Task: estimate the r2SCAN+rVV10 result for a C atom (bonded to 3 H and O; one of 4 alike) of intact adsorbed Hf(OMe)4 on α-cristobalite SiO2(101) with 4.9 single silanols per nm² (coverage 0.61 per nm²).
Answer: shortest C-H bond distance 1.09 Å, distance from C to its farthest bonded H neighbor 1.10 Å, length of the C–O bond 1.42 Å and vertical position with respect to the top non-H surface atom prior to adsorption 1.3 Å